Calculated properties

SrCa3Ag6Ga2 in R3m by DFT-PBEsol → lowest zone-centre optic mode frequency (negative when imaginary) 56.00 cm-1
CsI6In2Rb in Cm by DSH → calculated smallest valence-to-conduction band gap at the same k-point 4.389 eV